Calculated properties

RPBE on rescaled r2SCAN geometries run on cubic Al3Sc (scandium trialuminide) (space group Pm-3m, no. 221), B at a vacancy trap on the Al sublattice (remark: not checked against measurements) finished: base-10 logarithm of the number of vacancies per host atom needed to bind half of the boron atoms at 100 °C = -9.7, base-10 logarithm of the number of vacancies per host atom needed to bind half of the boron atoms at 400 °C = -6.1, base-10 logarithm of the number of vacancies per host atom needed to bind half of the boron atoms at 800 °C = -4.4
PBEsol on rescaled r2SCAN geometries run on cubic Ni3Al (trinickel aluminide) (space group Pm-3m, no. 221), B at a vacancy trap on the Ni sublattice (remark: not checked against measurements; run without spin, though r2SCAN would give the crystal moments) finished: base-10 logarithm of the number of vacancies per host atom needed to bind half of the boron atoms at 100 °C = -6.7, base-10 logarithm of the number of vacancies per host atom needed to bind half of the boron atoms at 400 °C = -4.3, base-10 logarithm of the number of vacancies per host atom needed to bind half of the boron atoms at 800 °C = -3.1
RPBE on rescaled r2SCAN geometries run on cubic RhAl (rhodium aluminide) (space group Pm-3m, no. 221), B at a vacancy trap on the Rh sublattice (remark: not checked against measurements) finished: base-10 logarithm of the number of vacancies per host atom needed to bind half of the boron atoms at 100 °C = -17.4, base-10 logarithm of the number of vacancies per host atom needed to bind half of the boron atoms at 400 °C = -10.1, base-10 logarithm of the number of vacancies per host atom needed to bind half of the boron atoms at 800 °C = -6.8
r2SCAN+rVV10 on rescaled r2SCAN geometries run on tetragonal TiAl (titanium aluminide) (space group P4/mmm, no. 123), B at a vacancy trap on the Al sublattice (remark: not checked against measurements; run without spin, though r2SCAN would give the crystal moments) finished: base-10 logarithm of the number of vacancies per host atom needed to bind half of the boron atoms at 100 °C = -22.2, base-10 logarithm of the number of vacancies per host atom needed to bind half of the boron atoms at 400 °C = -13.2, base-10 logarithm of the number of vacancies per host atom needed to bind half of the boron atoms at 800 °C = -9.1
RPBE on rescaled r2SCAN geometries run on hexagonal Al1 C1 Ti2 (space group P63/mmc, no. 194), B at a vacancy trap on the Al sublattice (remark: not checked against measurements) finished: base-10 logarithm of the number of vacancies per host atom needed to bind half of the boron atoms at 100 °C = -12.3, base-10 logarithm of the number of vacancies per host atom needed to bind half of the boron atoms at 400 °C = -7.5, base-10 logarithm of the number of vacancies per host atom needed to bind half of the boron atoms at 800 °C = -5.3
r2SCAN+rVV10 on rescaled r2SCAN geometries run on RuAl (space group Pm-3m), B trapped at a vacancy of Al (remark: not checked against measurements; the lone vacancy reconstructs, with one Ru atom moved from its own site to a site of Al) finished: base-10 logarithm of the number of vacancies per host atom needed to bind half of the boron atoms at 100 °C = -37.0, base-10 logarithm of the number of vacancies per host atom needed to bind half of the boron atoms at 400 °C = -20.6, base-10 logarithm of the number of vacancies per host atom needed to bind half of the boron atoms at 800 °C = -13.1
r2SCAN run on orthorhombic NiSi (nickel monosilicide) (space group Pnma, no. 62), B at a vacancy trap on the Ni sublattice (remark: not checked against measurements) finished: base-10 logarithm of the number of vacancies per host atom needed to bind half of the boron atoms at 100 °C = -16.2, base-10 logarithm of the number of vacancies per host atom needed to bind half of the boron atoms at 400 °C = -9.0, base-10 logarithm of the number of vacancies per host atom needed to bind half of the boron atoms at 800 °C = -5.7
RPBE on rescaled r2SCAN geometries run on cubic TiC (titanium monocarbide) (space group Fm-3m, no. 225), B at a vacancy trap on the C sublattice (remark: not checked against measurements) finished: base-10 logarithm of the number of vacancies per host atom needed to bind half of the boron atoms at 100 °C = -15.7, base-10 logarithm of the number of vacancies per host atom needed to bind half of the boron atoms at 400 °C = -8.8, base-10 logarithm of the number of vacancies per host atom needed to bind half of the boron atoms at 800 °C = -5.6